Simulation summary

Crystal; Symmetry; Method; Calculated excess of the least direct gap over the band gap in TASK [eV]
CdHgI4; P-1, No. 2; TASK; 0.13
BaTeO3; R3c, No. 161; TASK; 0.00
InSiPS; R3m; TASK; 1.16
GeSiAs; R-3m, No. 166; TASK; 0.23